Calculated properties

r²SCAN run on Sc2FeIr5B2 (P4/mbm) finished: saturation magnetisation μ_0M_s = 0.40 T, spin polarisation P(EF) = 29 %